DFT results

| compound | case | method | remark | result |
|---|---|---|---|---|
| amorphous In-Ga-Zn oxide (In:Ga:Zn = 2:1:2) | Zn atom (bonded to 4 O at 1.90 to 2.02 Å), defect-free, quenched sample 5 | LAK on r2SCAN geometries | such values missed their lab check; a learned potential made the glass | ⁶⁷Zn quadrupole coupling C_Q (eQV_zz/h) 16.4 MHz |
| amorphous phase of In-Ga-Zn-O with 2:3:1 cation stoichiometry | Zn atom (bonded to 4 O at 1.92 to 2.08 Å), pristine, quenched model 6 | r2SCAN with semicore states | such values missed their lab check; a learned potential made the glass | ⁶⁷Zn quadrupole coupling C_Q (eQV_zz/h) 22.8 MHz |
| amorphous In-Ga-Zn oxide (In:Ga:Zn = 1:3:2) | Zn atom (bonded to 4 O; 3.35 Å from the defect) at an O vacancy (charge +2; the missing O was bonded to 1 In, 1 Ga and 2 Zn; nearest metals Ga at 1.9 Å, Zn at 2.3 Å, Zn at 2.3 Å, In at 2.8 Å and Zn at 3.4 Å) | LAK on r2SCAN geometries | such values missed their lab check; a learned potential made the glass | ⁶⁷Zn quadrupole coupling C_Q (eQV_zz/h) -15.8 MHz |
| non-crystalline Ga-Zn oxide of metal composition Ga:Zn = 5:1 | Zn atom (bonded to 3 O at 1.88 to 2.00 Å), pristine, quenched model 6 | LAK on r2SCAN geometries | such values missed their lab check; a learned potential made the glass | ⁶⁷Zn quadrupole coupling C_Q (eQV_zz/h) 37.7 MHz |
| non-crystalline Ga-Zn oxide of metal composition Ga:Zn = 1:1 | Zn atom (bonded to 4 O; 2.92 Å from the defect) at interstitial H (charge -1; as H on metal; nearest metals Ga at 1.5 Å, Zn at 2.1 Å, Ga at 2.7 Å, Zn at 2.9 Å and Ga at 3.1 Å) | DFT (r2SCAN) | such values missed their lab check; a learned potential made the glass; usually not the lowest form at this charge | ⁶⁷Zn quadrupole coupling C_Q (eQV_zz/h) 20.5 MHz; η (EFG) 0.20 |
| non-crystalline In-Zn oxide of metal composition In:Zn = 1:2 | Zn atom (bonded to 4 O at 1.95 to 2.03 Å) (the lower in coupling of 2 such), pristine, quenched model 6 | r2SCAN with semicore states | such values missed their lab check; a learned potential made the glass; the sign means little, as η is near 1 | ⁶⁷Zn quadrupole coupling C_Q (eQV_zz/h) -14.2 MHz |
| non-crystalline Ga-Zn oxide of metal composition Ga:Zn = 1:5 | Zn atom (bonded to 4 O at 1.92 to 2.03 Å), pristine, quenched model 4 | LAK on r2SCAN geometries | such values missed their lab check; a learned potential made the glass | ⁶⁷Zn quadrupole coupling C_Q (eQV_zz/h) 16.3 MHz |
| amorphous Ga-Zn oxide (Ga:Zn = 1:2) | Zn atom (bonded to 4 O at 1.88 to 2.26 Å), defect-free, quenched sample 5 | LAK on r2SCAN geometries | such values missed their lab check; a learned potential made the glass | ⁶⁷Zn quadrupole coupling C_Q (eQV_zz/h) 37.9 MHz |
| non-crystalline Ga-Zn oxide of metal composition Ga:Zn = 2:1 | Zn atom (bonded to 4 O; 2.33 Å from the defect) at interstitial H (charge -1; as a hydroxyl; nearest metals Zn at 2.3 Å, Ga at 2.4 Å, Ga at 2.5 Å, Zn at 2.6 Å and Ga at 3.3 Å) | LAK on r2SCAN geometries | such values missed their lab check; a learned potential made the glass; it may ionize in a larger cell; metals trap two of the electrons | ⁶⁷Zn quadrupole coupling C_Q (eQV_zz/h) 33.2 MHz |
| amorphous In-Ga-Zn oxide (In:Ga:Zn = 1:1:4) | Zn atom (bonded to 4 O; 3.78 Å from the defect) at an O vacancy with one H 3.4 Å away (charge -1; as H on metal; the missing O was bonded to 1 Ga and 2 Zn; the metals nearest to the vacant site are Zn at 1.6 Å, Zn at 1.7 Å, Zn at 2.1 Å, Zn at 2.2 Å and Zn at 3.3 Å) | DFT (r2SCAN) | such values missed their lab check; a learned potential made the glass; it may ionize in a larger cell; metals trap two of the electrons, and in HSE06 such forms are almost never as stable as charge +1; includes a lasting rearrangement of the glass | ⁶⁷Zn quadrupole coupling C_Q (eQV_zz/h) -21.7 MHz; η (EFG) 0.58 |
| amorphous phase of In-Ga-Zn-O with 5:1:6 cation stoichiometry | Zn atom (bonded to 5 O at 2.02 to 2.35 Å), pristine, quenched model 5 | LAK on r2SCAN geometries | such values missed their lab check; a learned potential made the glass; the sign means little, as η is near 1 | ⁶⁷Zn quadrupole coupling C_Q (eQV_zz/h) -14.2 MHz |
| amorphous phase of In-Ga-Zn-O with 2:1:3 cation stoichiometry | Zn atom (bonded to 4 O; 2.86 Å from the defect) at an O vacancy holding two H (charge +2; as one H on metal and a hydroxyl; the missing O was bonded to 4 In; nearest metals In at 2.2 Å, In at 2.2 Å, In at 2.5 Å, Zn at 3.0 Å and In at 3.1 Å) | DFT (r2SCAN) | such values missed their lab check; a learned potential made the glass; includes a lasting rearrangement of the glass | ⁶⁷Zn quadrupole coupling C_Q (eQV_zz/h) 24.1 MHz; η (EFG) 0.39 |
| melt-quenched amorphous InGaZnO4 (quench rate 3 K/ps) | Zn atom (bonded to 4 O; 3.70 Å from the defect) at an O vacancy (charge +2; the missing O was bonded to 2 In, 1 Ga and 1 Zn; nearest metals Zn at 2.3 Å, Ga at 2.3 Å, In at 2.4 Å, In at 2.4 Å and Zn at 3.7 Å) | HSE06 on r2SCAN geometries | such values missed their lab check; a learned potential made the glass | ⁶⁷Zn quadrupole coupling C_Q (eQV_zz/h) 29.3 MHz |
| non-crystalline In-Zn oxide of metal composition In:Zn = 1:3 | Zn atom (bonded to 4 O at 1.96 to 2.15 Å), pristine, quenched model 5 | r2SCAN with semicore states | such values missed their lab check; a learned potential made the glass | ⁶⁷Zn quadrupole coupling C_Q (eQV_zz/h) 22.6 MHz |
| amorphous phase of In-Ga-Zn-O with 1:1:2 cation stoichiometry | Zn atom (bonded to 4 O; 3.52 Å from the defect) at an O vacancy (charge 0; the missing O was bonded to 1 In, 1 Ga and 2 Zn; nearest metals Zn at 1.8 Å, In at 1.9 Å, Zn at 1.9 Å, Ga at 2.5 Å and Zn at 3.4 Å) | HSE06 on r2SCAN geometries | such values missed their lab check; a learned potential made the glass; the sign means little, as η is near 1 | ⁶⁷Zn quadrupole coupling C_Q (eQV_zz/h) -12.8 MHz |
| amorphous phase of In-Ga-Zn-O with 1:4:1 cation stoichiometry | Zn atom (bonded to 4 O; 3.71 Å from the defect) at an O vacancy (charge 0; the missing O was bonded to 1 In, 1 Ga and 1 Zn; nearest metals In at 2.3 Å, Zn at 2.3 Å, Ga at 2.6 Å, Ga at 2.6 Å and Zn at 3.2 Å) | DFT (r2SCAN) | such values missed their lab check; a learned potential made the glass; it may ionize in a larger cell; includes a lasting rearrangement of the glass; the sign means little, as η is near 1 | ⁶⁷Zn quadrupole coupling C_Q (eQV_zz/h) 22.9 MHz; η (EFG) 0.92 |
| non-crystalline In-Zn oxide of metal composition In:Zn = 2:1 | Zn atom (bonded to 4 O; 3.92 Å from the defect) at interstitial H (charge +1; as a hydroxyl; nearest metals Zn at 2.4 Å, Zn at 2.5 Å, Zn at 2.5 Å, In at 2.8 Å and Zn at 2.9 Å) | DFT (r2SCAN) | such values missed their lab check; a learned potential made the glass | ⁶⁷Zn quadrupole coupling C_Q (eQV_zz/h) 13.4 MHz; η (EFG) 0.53 |
| amorphous In-Ga-Zn oxide (In:Ga:Zn = 1:3:6) | Zn atom (with a share of the trapped electrons; neighbours O at 1.94, 1.98 and 1.99 Å; nearest metal Zn at 2.39 Å; 3.46 Å from the defect) at interstitial H (charge -1; as a hydroxyl; nearest metals Zn at 2.2 Å, Zn at 2.4 Å, Ga at 2.4 Å, Zn at 2.7 Å and Zn at 2.8 Å) | DFT (r2SCAN) | such values missed their lab check; a learned potential made the glass; metals trap two of the electrons, and in HSE06 such forms are almost never as stable as charge +1; includes a lasting rearrangement of the glass; the sign means little, as η is near 1 | ⁶⁷Zn quadrupole coupling C_Q (eQV_zz/h) -8.3 MHz; η (EFG) 0.99 |
| non-crystalline In-Zn oxide of metal composition In:Zn = 1:1 | Zn atom (bonded to 4 O at 1.95 to 2.09 Å), pristine, quenched model 6 | LAK on r2SCAN geometries | such values missed their lab check; a learned potential made the glass; the sign means little, as η is near 1 | ⁶⁷Zn quadrupole coupling C_Q (eQV_zz/h) 22.1 MHz |
| non-crystalline In-Zn oxide of metal composition In:Zn = 5:1 | Zn atom (bonded to 5 O; 2.66 Å from the defect) at interstitial H (charge +1; as a hydroxyl; nearest metals Zn at 2.4 Å, In at 2.6 Å, Zn at 2.7 Å, In at 2.7 Å and In at 2.8 Å) | DFT (r2SCAN) | such values missed their lab check; a learned potential made the glass | ⁶⁷Zn quadrupole coupling C_Q (eQV_zz/h) -13.1 MHz; η (EFG) 0.71 |
| non-crystalline In-Zn oxide of metal composition In:Zn = 1:5 | Zn atom (bonded to 4 O; 2.17 Å from the defect) at an O vacancy holding two H (charge +2; as one H on metal and a hydroxyl; the missing O was bonded to 4 Zn; nearest metals Zn at 1.9 Å, Zn at 2.0 Å, Zn at 2.2 Å, Zn at 2.4 Å and Zn at 2.7 Å) | LAK on r2SCAN geometries | such values missed their lab check; a learned potential made the glass; the sign means little, as η is near 1 | ⁶⁷Zn quadrupole coupling C_Q (eQV_zz/h) 11.1 MHz |